RbLu(SeO4)2 (P-3)
functional: r2SCAN meta-GGA
4p-projected electron count per Rb site in the occupied bands: 6.0
VBM-referenced center of mass of the occupied Rb 4p partial DOS: -7.78 eV
5d-projected electron count per Lu site in the occupied bands: 1.2
VBM-referenced center of mass of the occupied Lu 5d partial DOS: -3.20 eV
4f-projected electron count per Lu site in the occupied bands: 14
VBM-referenced center of mass of the occupied Lu 4f partial DOS: -1.46 eV

BiSn4Te7 (P-3m1)
functional: r²SCAN+rVV10
5s-projected electron count per Te site in the occupied bands: 1.8
centroid of the occupied Te 5s PDOS (E_F = 0): -11.15 eV
5p-projected electron count per Te site in the occupied bands: 4.2
centroid of the occupied Te 5p PDOS (E_F = 0): -2.64 eV

BiCuHfS4 (Imma)
functional: r2SCAN meta-GGA
6s-projected electron count per Bi site in the occupied bands: 2.0
VBM-referenced center of mass of the occupied Bi 6s partial DOS: -10.14 eV
6p-projected electron count per Bi site in the occupied bands: 2.1
3d-projected electron count per Cu site in the occupied bands: 9.8
VBM-referenced center of mass of the occupied Cu 3d partial DOS: -1.47 eV
5d-projected electron count per Hf site in the occupied bands: 2.6

Zr4Co4Ge7 (I4/mmm)
functional: r2SCAN meta-GGA
4p-projected electron count per Ge site in the occupied bands: 2.9
centroid of the occupied Ge 4p PDOS (E_F = 0): -3.78 eV

Hf2Rh6B (Fm-3m)
functional: r2SCAN meta-GGA
5d-projected electron count per Hf site in the occupied bands: 2.8
centroid of the occupied Hf 5d PDOS (E_F = 0): -3.02 eV
4d-projected electron count per Rh site in the occupied bands: 8.2
centroid of the occupied Rh 4d PDOS (E_F = 0): -2.96 eV
2p-projected electron count per B site in the occupied bands: 2.4
centroid of the occupied B 2p PDOS (E_F = 0): -5.07 eV

KGdThTe6 (Amm2)
functional: r²SCAN+rVV10
5f-projected electron count per Th site in the occupied bands: 0.6
VBM-referenced center of mass of the occupied Th 5f partial DOS: -1.38 eV
5s-projected electron count per Te site in the occupied bands: 1.8
VBM-referenced center of mass of the occupied Te 5s partial DOS: -10.61 eV
5p-projected electron count per Te site in the occupied bands: 4.4
VBM-referenced center of mass of the occupied Te 5p partial DOS: -2.18 eV

NiFeSe4 (C2/m)
functional: r²SCAN+rVV10
3d-projected electron count per Ni site in the occupied bands: 8.6
centroid of the occupied Ni 3d PDOS (E_F = 0): -2.80 eV
3d-projected electron count per Fe site in the occupied bands: 6.6
centroid of the occupied Fe 3d PDOS (E_F = 0): -2.71 eV
4p-projected electron count per Se site in the occupied bands: 4.4
centroid of the occupied Se 4p PDOS (E_F = 0): -3.61 eV

Zr4PtGa3 (Pmm2)
functional: r2SCAN meta-GGA
4p-projected electron count per Ga site in the occupied bands: 2.5
centroid of the occupied Ga 4p PDOS (E_F = 0): -2.40 eV

C22H34Co2N2O20 (P-1)
functional: r²SCAN+rVV10
2p-projected electron count per N site in the occupied bands: 3.1
VBM-referenced center of mass of the occupied N 2p partial DOS: -8.36 eV
1s-projected electron count per H site in the occupied bands: 0.5
VBM-referenced center of mass of the occupied H 1s partial DOS: -7.65 eV
3d-projected electron count per Co site in the occupied bands: 7.2
VBM-referenced center of mass of the occupied Co 3d partial DOS: -1.96 eV

C25H20N2O8 (P1)
functional: r²SCAN+rVV10
2p-projected electron count per C site in the occupied bands: 2.7
VBM-referenced center of mass of the occupied C 2p partial DOS: -4.75 eV
1s-projected electron count per H site in the occupied bands: 0.7
VBM-referenced center of mass of the occupied H 1s partial DOS: -5.43 eV
2p-projected electron count per O site in the occupied bands: 4.4
VBM-referenced center of mass of the occupied O 2p partial DOS: -3.93 eV

Ca2Pt3Al4Si (P-4m2)
functional: r2SCAN meta-GGA
5d-projected electron count per Pt site in the occupied bands: 9.2
centroid of the occupied Pt 5d PDOS (E_F = 0): -3.94 eV
3p-projected electron count per Al site in the occupied bands: 2.3
centroid of the occupied Al 3p PDOS (E_F = 0): -3.62 eV
3p-projected electron count per Si site in the occupied bands: 3.1
centroid of the occupied Si 3p PDOS (E_F = 0): -3.82 eV

TlBiCdCl6 (P-31c)
functional: r²SCAN+rVV10
6s-projected electron count per Tl site in the occupied bands: 2.0
VBM-referenced center of mass of the occupied Tl 6s partial DOS: -2.83 eV
6p-projected electron count per Tl site in the occupied bands: 0.7
6s-projected electron count per Bi site in the occupied bands: 2.0
VBM-referenced center of mass of the occupied Bi 6s partial DOS: -9.14 eV
6p-projected electron count per Bi site in the occupied bands: 1.8

PaRu3Ga2 (P-3m1)
functional: r2SCAN meta-GGA
4s-projected electron count per Ga site in the occupied bands: 1.0
centroid of the occupied Ga 4s PDOS (E_F = 0): -7.29 eV
4p-projected electron count per Ga site in the occupied bands: 1.9
centroid of the occupied Ga 4p PDOS (E_F = 0): -3.66 eV

Sm3IrO7 (Pm)
functional: r2SCAN meta-GGA
5d-projected electron count per Sm site in the occupied bands: 1.2
VBM-referenced center of mass of the occupied Sm 5d partial DOS: -3.35 eV
5d-projected electron count per Ir site in the occupied bands: 6.3
VBM-referenced center of mass of the occupied Ir 5d partial DOS: -4.35 eV
2p-projected electron count per O site in the occupied bands: 4.9
VBM-referenced center of mass of the occupied O 2p partial DOS: -3.09 eV

ScSiTe3 (P-31m)
functional: r²SCAN+rVV10
3d-projected electron count per Sc site in the occupied bands: 1.6
VBM-referenced center of mass of the occupied Sc 3d partial DOS: -1.82 eV
3p-projected electron count per Si site in the occupied bands: 2.6
5s-projected electron count per Te site in the occupied bands: 1.8
VBM-referenced center of mass of the occupied Te 5s partial DOS: -10.61 eV
5p-projected electron count per Te site in the occupied bands: 4.4

ZrPd15Sn4 (P4/mmm)
functional: r2SCAN meta-GGA
4d-projected electron count per Zr site in the occupied bands: 2.7
centroid of the occupied Zr 4d PDOS (E_F = 0): -3.24 eV
4d-projected electron count per Pd site in the occupied bands: 9.3
centroid of the occupied Pd 4d PDOS (E_F = 0): -2.99 eV
5s-projected electron count per Sn site in the occupied bands: 1.4
centroid of the occupied Sn 5s PDOS (E_F = 0): -7.72 eV